Calculated properties

[ωB97M-V//ωB97X-D3(BJ)] gas-phase dissociation Te(NMe2)(OH)⁺ → Te(NMe2) + OH⁺ (remark: not checked against measurements): dissociation energy at 0 K = 8.14 eV
[DFT (r2SCAN)] non-crystalline In-Zn oxide of metal composition In:Zn = 1:3, In atom (bonded to 6 O; 3.64 Å from the defect) at interstitial H (charge -1; as a hydroxyl; nearest metals Zn at 2.2 Å, Zn at 2.3 Å, In at 2.5 Å, In at 2.6 Å and In at 2.6 Å) (remark: not checked against measurements; a learned potential made the glass; it may ionize in a larger cell; metals trap two of the electrons, and in HSE06 such forms are almost never as stable as charge +1; includes a lasting rearrangement of the glass; without the cell's charged background, about 0.2 eV higher per unit of positive charge; with the core hole its sign may differ): initial-state In 1s core-level binding energy shift relative to the In average in the defect-free film = -0.17 eV, initial-state contribution to the In 1s binding energy shift, referenced to the same atom with no defect present = -0.03 eV